Simulation summary

| Crystal | Symmetry | System | Functional | Remark | Result |
|---|---|---|---|---|---|
| 4H-SiC | P6_3mc, no. 186 | complex of O at an interstitial site and a substitutional B impurity at the Si site, 4H polytype, charge 0, spin 1/2, on the hexagonal site of Si, about C1 symmetry, nucleus: Si with 4 C at 1.82 to 1.89 Å, 1.82 Å from the atom with the most spin, mean of 2 alike | HSE06 hybrid DFT | the isotropic part lacks core polarization | ²⁹Si A-tensor principal component of least magnitude 31.0 MHz; ²⁹Si principal hyperfine coupling constant (intermediate in magnitude) 32.5 MHz; ²⁹Si A-tensor eigenvalue of greatest magnitude 34.5 MHz |
| surface reaction *HBr → *Br + *H on the Mo(110) surface already carrying 3.6 bromine atoms per nm² | - | slab cell with a surface area of 1.12 nm² | harmonic transition-state theory on optB88-vdW//rev-vdW-DF2 | the same calculation in rev-vdW-DF2 missed its lab check on clean surfaces' barriers; the saddle is mainly another motion than the bond's breaking | log10(k_1/s⁻¹), forward step, T = 200 °C 12.7; log10(k_1/s⁻¹), forward step, T = 300 °C 12.7; log10(k_1/s⁻¹), forward step, T = 400 °C 12.8; log10 of the backward rate constant in site⁻¹ s⁻¹ at 300 °C and unit coverages -6.7 |
| reaction Ir(CH2CHCH2)3* + H* → Ir(CH2CHCH2)2* + CH3CHCH2* on the Ir(211) surface | - | - | harmonic transition-state theory on r2SCAN+rVV10//rev-vdW-DF2 | the same calculation in rev-vdW-DF2 missed its lab check on barriers; a much lower path may exist; only an estimate, as no saddle converged | log10 of the forward rate constant in s⁻¹ at 200 °C, per site at unit coverages -6.8; log10 of the forward rate constant in s⁻¹ at 300 °C, per site at unit coverages -3.2; log10 of the forward rate constant in s⁻¹ at 400 °C, per site at unit coverages -0.7; log10 of the backward rate constant in site⁻¹ s⁻¹ at 300 °C and unit coverages -8.3 |
| layer of atomic O on the Al-terminated θ-CuAl2(001) surface | - | 5.5 oxygen atoms per square nanometer | RPBE on rescaled rev-vdW-DF2 geometries | the same calculation in rev-vdW-DF2 missed its lab check on pure metals | mean adsorption energy per O atom (O taken from gaseous H2O minus H2, negative if exothermic) -1.89 eV |
| Hf0.75Zr0.25O2:La (Pca2₁, 12.5% cation-site substitution, 3.12% of O sites vacant for charge balance) | - | fully relaxed (zero stress), one Hf21Zr7La4O62 SQS realization, single ferroelectric domain, Voigt axes 1 ∥ long lattice vector and 3 ∥ P counted from fluorite | DFT (PBEsol) | not checked against measurements | elastic constant C11 306 GPa; elastic constant C22 341 GPa; elastic constant C33 357 GPa; elastic constant C23 130 GPa; elastic constant C13 118 GPa; elastic constant C12 123 GPa |
| Co(0001) with 1/4 ML of substitutional Au in the topmost layer | - | - | RPBE | the added element's arrangement is assumed | d-band center ε_d (top-layer Au, vs. E_F) -3.99 eV; d-band center ε_d (top-layer Co, vs. E_F) -1.41 eV |
| α-Al2O3 | R-3c | Ta on Al's site, charge +2, no free-carrier scattering, 1e20 defects/cm³, averaged over directions | HSE06 (partly with r2SCAN force constants) + T-matrix and Boltzmann transport | the same calculation in r2SCAN missed its lab check on dopants that give free carriers; the defect's scattering is probably a little low; may not be converged in the phonon mesh | 300 K lattice thermal conductivity with phonon MFPs boundary-limited to 20 nm 10.2 W/mK; 300 K lattice thermal conductivity with phonon MFPs boundary-limited to 100 nm 14.9 W/mK; 300 K lattice thermal conductivity with phonon MFPs boundary-limited to 1000 nm 20.3 W/mK |
| N-substituted IrAl(110) (one Al replaced in the terminating Al/Ir plane) | - | nitrogen relaxes away from the ideal site | r2SCAN+rVV10 on rescaled rev-vdW-DF2 geometries | the same calculation in rev-vdW-DF2 missed its lab check on pure metals; metastable, as the impurity lies lower away from the site | energy change on replacing one aluminum atom with nitrogen drawn from gaseous NH3 less 3/2 H2, the removed atom going to solid aluminum 4.82 eV; energy of segregation from the corresponding site 4.4 Å deep to this site (negative if favorable) -1.65 eV |
| bare W(110) | - | C atom (in C4H10Ga; bonded to 3 H and C; C-C 1.52 Å) of reacted GaEt3 (split into C4H10Ga (on W) and C2H5 (on W)), coverage 0.88 per nm² | r2SCAN on r2SCAN+rVV10 geometries | other products may be lower | C Bader charge (ground state) -0.01 e; net Bader charge of the core-ionized carbon atom, core-hole charge included -1.08 e; increase in the adsorbate's Bader electron population with the core hole (an overestimate of the charge transfer) 0.59 |
| unsupported 6-cation-layer ZrO2 (001) slab cleaved from the monoclinic P21/c phase | - | after replacement of 2 O with 2 NH per 27 Å² on each of the two surfaces | r2SCAN+rVV10 | not checked against measurements | average nearest-neighbour bond length in cation plane 1 counted inwards from the surface (mean of upper and lower faces) 2.088 Å; average nearest-neighbour bond length in cation plane 2 counted inwards from the surface (mean of upper and lower faces) 2.146 Å; average nearest-neighbour bond length in cation plane 3 counted inwards from the surface (mean of upper and lower faces) 2.141 Å |
| gaseous GaCl2Br⁻ | - | doublet, anion of: bromodichlorogallium | ωB97X-D3(BJ) | - | stockholder (Hirshfeld) charge on Ga 0.13 e; Hirshfeld net atomic charge on each chlorine -0.38 e; stockholder (Hirshfeld) charge on Br -0.38 e; Ga Hirshfeld spin population 0.67; Hirshfeld spin density on each chlorine atom 0.10; Br Hirshfeld spin population 0.12 |
| InGaZnO4 | P2/m, no. 10 | complex of Zn on the Ga site and a substitutional W impurity at the In site, cation-ordered structure, lowest-energy configuration for each charge state | HSE06 hybrid DFT | not checked against measurements | lowest principal value of the force dipole tensor at defect charge q = +2, Fermi level at the top of the valence band (positive when it dilates the crystal) -1.2 eV; intermediate principal value of the elastic dipole tensor (positive = expansive) for charge state +2, Fermi level at the VBM 7.2 eV; largest eigenvalue of the defect force-dipole tensor at charge +2, with the Fermi level at the valence band edge (positive when the defect expands the lattice) 17.6 eV |
| gas-phase reaction SiMe(NH2)3 → Si(NH2)3 + Me | - | - | a collision-limit estimate on ωB97M(2)//PBE0-D3(BJ) | not checked against measurements | log10(k∞,max/s⁻¹) at 200 °C -25.5; log10(k∞,max/s⁻¹) at 300 °C -17.8; log10(k∞,max/s⁻¹) at 400 °C -12.4 |
| P-4m2 Si3Ge doped with 1.5×10²¹ cm⁻³ In (4.17% of the Si sites) | - | ordered alloy, periodic array of neutral dopants, site beside 2 Si and 2 Ge, at the undoped r2SCAN lattice, site symmetry mm2, no spin-orbit coupling | HSE06 on r2SCAN geometries | this method missed its lab check; another form is close in energy, and other methods may prefer it | c-axis optical mass m*_opt (undoped host, rigid bands, same hole concentration) 0.374 m0; Drude optical mass transverse to c for the rigid valence bands of the undoped host with the same number of holes 0.375 m0 |
| glassy HfO2 | - | reaction Hf-O + H2O → Hf-OH + H-O of one molecule with one Hf-O bond, one bond chosen for a low-lying TS, d(Hf–O) = 2.08 Å, ∠Hf–O–Hf = 106° and 147° from this bond, 6 O on the attacked Hf, 3 Hf on the leaving O | r2SCAN+rVV10 | this method missed its lab check on reaction energies; a learned potential made the glass; other bonds change too; the search is unsure in glasses with a metal; the attacked bond doesn't fully break | Δ_rE relative to the infinitely separated molecule and glass, negative if exoergic -0.86 eV |
| reaction Me-amd* → CH3NC(CH3)NCH2* + H* on Ru(0001) | - | Me-amd: N,N'-dimethylacetamidinate | r2SCAN+rVV10//rev-vdW-DF2 | the same calculation in rev-vdW-DF2 missed its lab check | forward activation barrier from the adsorbed reactant 0.48 eV |
| W(CO)6 on amorphous SiO2 with 4.1 Si-CH3 groups/nm² | - | undissociated, 0.69 molecules/nm² | r2SCAN+rVV10 | one small patch, and a learned potential made the glass | shortest nonbonded O···Si distance between adsorbate O and surface Si 3.50 Å |
| amorphous In-Ga-Zn oxide (In:Ga:Zn = 10:1:1) | - | O atom (neighbours In at 2.08 Å (which has 6 O), In at 2.18 Å (6 O), In at 2.26 Å (6 O), In at 2.63 Å (5 O); 2.6 Å from the defect) at an O vacancy (charge 0; the missing O was bonded to 2 In and 1 Zn; nearest metals In at 1.7 Å, In at 1.9 Å, Zn at 2.1 Å, In at 3.4 Å and In at 3.5 Å), 1 eV broadening, energy scale calibrated to ZnO's measured peak | r2SCAN with a full core hole | not checked against measurements; a learned potential made the glass; it may ionize in a larger cell | O K-edge absorption cross section at the 1st of 2 peaks 1.15 Mb; σ_peak (O K-edge, 2nd of 2 peaks) 0.69 Mb |
| amorphous gallium-zinc oxide (1:5 Ga:Zn) | - | Ga atom (bonded to 4 O; 3.27 Å from the defect) at interstitial H (charge -1; as H on metal; nearest metals Zn at 1.6 Å, Zn at 1.8 Å, Zn at 2.6 Å, Ga at 2.9 Å and Zn at 3.2 Å) | r2SCAN meta-GGA | such values missed their lab check; a learned potential made the glass; usually not the lowest form at this charge | C_Q (e²qQ/h) of ⁷¹Ga -20.5 MHz; EFG asymmetry parameter η 0.71 |
| free-standing (001) slab of polar orthorhombic (Pca21) HfO2 with 6 cation layers | - | polar axis along c, 1×2 cell of 52 Å² with 1 Mg on Hf sites in the middle layers, 1 O vacancy, and 2 each of OH⁻ added on the positive face and H⁺ on the negative face | r2SCAN+rVV10 | not checked against measurements; the doped film is only metastable; sensitive to the arrangement of H; its sign can depend on which middle layer the dopants took | vacuum-level offset of the doped film minus that of the undoped film (positively polarized surface relative to negatively polarized surface) -0.02 eV |
| RuAl | Pm-3m | step along [001] on the (110) surface, unreconstructed, one layer high | RPBE on rescaled PBEsol geometries | the same calculation in r2SCAN+rVV10 missed its lab check | line energy of an isolated step (extrapolated from terraces 6.3 to 14.7 Å wide) -90.2 meV/Å |
| single Sn adatom on monolayer WSe2 | - | unreacted with the surface | HSE06+D3(BJ)//r2SCAN+rVV10 | the same calculation in r2SCAN+rVV10 missed its lab check | adatom adsorption energy vs. free atom, sign chosen so that positive means bound 1.20 eV |
| anion dissociation (ReO3Cl⁻ → ReO3⁻ + Cl, gas phase) | - | - | ωB97M-V//ωB97X-D3(BJ) | not checked against measurements | D(0 K) 2.55 eV |
| CH3CH2CHCH2 adsorbed on Si-terminated PtSi(011) (axes b < a < c) | - | - | RPBE//rev-vdW-DF2 | the same calculation in rev-vdW-DF2 missed its lab check | adsorption energy, with more negative values meaning stronger binding -0.98 eV; E_form using CH4 gas and H2 gas as references 2.85 eV |
| oxygen vacancy near the a-Al2O3/a-InGaZnO4 interface | - | z = 1.4 Å into amorphous Al2O3, with z = 0 at interface 2 | HISS | one site in one model; a metastable level in HSE06; the same calculation in HSE06 missed its lab check | (+1/0) charge transition level above the a-InGaZnO4 VBM 3.30 eV |
| amorphous Ga2O3 | - | O atom (of a hydroxyl; neighbours Ga at 1.96 Å (which has 4 O), Ga at 2.15 Å (6 O), Ga at 2.25 Å (5 O); H at 0.979 Å; 0.98 Å from the defect) at interstitial H (charge +1; as a hydroxyl; nearest metals Ga at 2.5 Å, Ga at 2.7 Å, Ga at 2.8 Å, Ga at 2.8 Å and Ga at 2.8 Å), 1 eV broadening, energy scale calibrated to ZnO's measured peak | LAK with a full core hole on r2SCAN geometries | not checked against measurements; a learned potential made the glass | O K-edge absorption cross section at the 1st of 3 peaks 1.90 Mb; σ_peak (O K-edge, 2nd of 3 peaks) 0.89 Mb; O K-edge absorption cross section at the 3rd of 3 peaks 0.42 Mb |
| N(CH3)2 adsorbed on Al/Ni-terminated NiAl(110) | - | slab cell with a surface area of 0.94 nm² | optB88-vdW//rev-vdW-DF2 | not checked against measurements | average formation energy per adsorbate at a coverage of 1.1 nm⁻², relative to gas-phase CH4, NH3 and H2 1.35 eV; average formation energy per adsorbate at a coverage of 2.1 nm⁻², relative to gas-phase CH4, NH3 and H2 1.40 eV; average formation energy per adsorbate at a coverage of 3.2 nm⁻², relative to gas-phase CH4, NH3 and H2 1.42 eV; average formation energy per adsorbate at a coverage of 4.3 nm⁻², relative to gas-phase CH4, NH3 and H2 1.44 eV; average formation energy per adsorbate at a coverage of 5.3 nm⁻², relative to gas-phase CH4, NH3 and H2 1.56 eV |
| Zn/Ta co-doped rocksalt GaN with 4.17% Zn and 2.08% Ta on the cation sites | - | fully relaxed Ga45Zn2TaN48 supercell, one special quasi-random structure | HSE06 on r2SCAN+rVV10 geometries | this method missed its lab check | theoretical electronic band gap (counting any defect levels) 1.75 eV |
| conversion of H2O and Si(SiH3)4 to Si(OH)(SiH3)3 and SiH4 in an aqueous medium | - | undissociated species, c = 1 mol/L, pure H2O as implicit solvent only | ωB97M-V/SMD//B3LYP-D4 | checked against only a few measurements | Gibbs free energy change for the reaction at 25 °C -47.2 kJ mol⁻¹; E_el(products) − E_el(reactants) -28.8 kJ mol⁻¹ |
| a 5-atom Cu cluster on TiN(111), with a full layer of F in the places of the next N | - | unreacted with the surface | r2SCAN+rVV10 | this method missed its lab check; an idealized termination; the flat form isn't level | energy of the heaped or upright form less the flat-lying form -0.23 eV |
| ZrPtGa | P-62m, no. 189 | r2SCAN-optimized geometry | PBEsol + Boltzmann transport with a constant mean free path | the same calculation in r2SCAN missed its lab check; so anisotropic that a polycrystal's value can lie far from the mean; numerically unsure, as it hardly conducts in one direction | 1/(e·abs(mean R_H)) at 295 K 2.05 ×10²² cm⁻³ |
| elementary step CH3CH2CH2* → CH3CHCH2* + H* on the N-terminated (10-11) surface of ε-phase TaN | - | - | rev-vdW-DF2 | not checked against measurements | reaction energy E_rxn, non-interacting separate adsorbates -0.85 eV |